Calculations on an O atom (bonded to 1 In and 2 Zn; 1.63 Å from the defect) at interstitial H (charge -1; as a hydroxyl; nearest metals In at 2.4 Å, Zn at 2.5 Å, Ga at 2.6 Å, Zn at 2.9 Å and In at 3.0 Å) in a-InGaZnO$_{4}$ with r²SCAN (remark: such values missed their lab check; a learned potential made the glass; the structure isn't a minimum in HSE06; it may ionize in a larger cell; metals trap two of the electrons, and in HSE06 such forms are almost never as stable as charge +1; the sign means little, as η is near 1) yield a quadrupole coupling C_Q of ¹⁷O of -2.49 MHz and a field-gradient asymmetry η of 0.94.